DFT results

| Formula | Symmetry | Case | Functional | Remark | Result | experiment |
|---|---|---|---|---|---|---|
| intermetallic Ho2Al3 | Fdd2 | - | r2SCAN | - | D_calc 6.19 g/cm3; energy relative to the most stable decomposition products 55 meV per atom; density of states at the Fermi energy 0.72 per eV per atom | - |
| LiYF4 | I41/a | - | Slack's formula on r2SCAN's elastic constants | - | κ_lat at 300 K from Slack's equation 2.4 W/(m·K) | thermal conductivity 6 W/(m K) (single crystal) |
| barium hafnium sulfide(001) surface | Pnma | - | r2SCAN+rVV10 | - | specific surface energy 0.8 J/m² | - |
| SmVO4 | I41/a | - | derived from a search for surface states (r2SCAN) | 4f levels left out | surface-to-bulk band gap ratio (semilocal DFT) 98 % | - |
| Li16MgFe8B7O32 | P1 | - | HSE06 | the magnetic order is undecided | total magnetic moment per atom 0.1 Bohr magnetons per atom | - |
| magnesium zinc selenide (MgZn3Se4) | P-43m | - | DD-RSH-CAM with spin-orbit coupling | - | theoretical electronic band gap 3.2 eV | - |
| zinc tin niobium oxide (ZnSn7Nb8O28) | C2 | - | r2SCANh | - | heat of formation -2.3 eV/atom | - |
| bismuth scandium telluride (BiScTe3) | R3m | - | r2SCAN+rVV10 | - | electron band mass 1.15 m_e | - |
| vanadium manganese germanide (V12MnGe3) | Pmmm | - | r2SCAN | 47% if the elements aren't told apart | dominant facet family's share of the equilibrium crystal shape (ECS) area 19 % | - |
| scandium nickel silicide (Sc2Ni2Si) | Immm | (013) surface plane, non-spin-polarized | PBEsol | - | workfunction 3.8 eV | - |
| praseodymium samarium silicide (PrSmSi) | I4/mmm | - | r2SCAN+rVV10 | 4f levels left out | theoretical electronic band gap 0.0 eV | - |
| GaSiSe | R-3m | - | PBEsol | - | heat of formation -0.4 eV/atom | - |